Si dangling bond bonded to two C atoms and one N atom near the interface between nitrided SiO$_2$ and 4H-SiC(11$\bar{2}$0), 0.6 Å into the 4H-SiC from interface 1, total charge 0, reaction: Si-H + HF → Si-F + H2; r2SCAN+rVV10 (remark: one path at one site in one model; not checked against measurements); E$_{IS}$ − [E(neutral passivated site) + E(HF, gas)]: -0.10 eV; transition-state energy relative to the isolated neutral passivated site and gas-phase HF: 1.10 eV; reaction energy at infinite separation of reactants and products: -1.50 eV